Computed values

Within rev-vdW-DF2, outward diffusion of P at the Si-terminated TaSi2(10-12) surface (1.0 P atoms/nm², from its most stable site up to 2.15 Å deep to that on the surface) (remark: not checked against measurements; a host atom moved far off its site; metastable, as a structure with a displaced host atom lies over 1 eV lower; rough, as the saddle is mainly a motion of other atoms) is found to have a ΔZPE‡ of -0.02 eV and a frequency factor at 300 °C of 6.3e+12 s⁻¹.